First-principles data

rev-vdW-DF2 predicts that Al(EtCp)(CH3) adsorbed on Al/Ni-terminated NiAl(110) has a minimum bond length from adsorbed-species aluminum to surface nickel of 2.41 Å, a d_min(Al_ads-Al_surf) of 2.91 Å, a maximum Al-C bond length within the adsorbate of 2.27 Å and a max. C-C bond length (adsorbate) of 1.53 Å. rev-vdW-DF2 gives Al(N(CH3)3) adsorbed on Ni(111) a minimum bond length from adsorbed-species aluminum to surface nickel of 2.26 Å, a d_Al–N of the adsorbed species of 2.03 Å and a maximum C-N bond length within the adsorbate of 1.49 Å.